Calculated properties

PbZn3Se2Te2 (space group Cm)
functional: PBE+D3
cell volume per atom: 29.1 Å³/atom

NiSn (space group Pnma)
functional: LDA
DOS within ~0.2 eV of EF: 0.270 states/eV per atom